[r2SCAN+rVV10] Hf(NEtMe)4 adsorbed on Mo(110), with half a layer of O in threefold hollows (2×1), undissociated, 0.55 molecules/nm² (remark: at best metastable, as a reacted form is lower in r2SCAN+rVV10): shortest bond from adsorbate N to surface Mo = 2.42 Å, shortest bond from adsorbate Hf to surface O = 2.22 Å, largest Hf-N bond length change upon adsorption = 0.293 Å, largest C-N bond length change upon adsorption = 0.045 Å, largest C-H bond length change upon adsorption = 0.015 Å